Calculated properties

PBEsol run on NaTa3O8 (Pmmn, #59), +1.2% uniaxial deformation along [010] finished: energy relative to the unstrained cell = 0.633 meV/atom, uniaxial stress, positive in tension = 1.335 GPa
PBEsol run on CuGaF4 (R-3m, #166) finished: largest spin moment on one atom = 0.101 μB
LDA run on GeSnF4 (P4/nmm) finished: electron effective mass = 1.22 m_e
r²SCAN+D3(BJ) run on TiSnSe4 (P2/m, #10), -2% (100) biaxial strain finished: density of states within about 0.2 eV of the Fermi level = 0.214 states/eV per atom, energy relative to the unstrained cell = 6.585 meV/atom, mean in-plane stress, positive in tension = -2.198 GPa
r2SCAN run on CuPt-ordered InP0.5As0.5, +3% (10-10) biaxial strain finished: volume = 28.1 Å³/atom
PBE+D3(BJ) run on MoReS4 (Pmma, #51) finished: lattice constant a = 12.06 Å, lattice constant b = 3.110 Å, lattice constant c = 5.445 Å, density = 6.674 g/cm³, mean distance to the nearest neighbour = 2.388 Å, shortest distance from S to its first shell of neighbours = 2.373 Å
LDA run on ZnGeO2 (P4/nmm, #129) finished: hole mass (harmonic mean over directions) = 0.923 m_e
PBE+D3(BJ) run on BiInTa2Se8 (P2, #3), under 1 GPa finished: lattice constant a = 5.765 Å, lattice constant b = 7.818 Å, lattice constant c = 6.418 Å, density = 7.564 g/cm³, mean distance to the nearest neighbour = 2.614 Å, shortest distance from Bi to its first shell of neighbours = 2.831 Å
PBEsol run on TiRuCoNi (F-43m, #216) finished: magnetic moment = 0.67 μB/atom
PBEsol run on Sb2MnFeO6 (R3, #146), +2% uniaxial deformation along [0001] finished: volume = 12.2 Å³/atom
r2SCAN run on ordered Hf0.2Zr0.6Ti0.2N (Cm, #8), +2.4% uniaxial deformation along [001] finished: volume = 11.6 Å³/atom
AM05 run on Sr2Pt5Cd5 (Amm2, #38) (remark: doubtful: it includes the strain energy of another functional's geometry) finished: formation energy = -0.43 eV/atom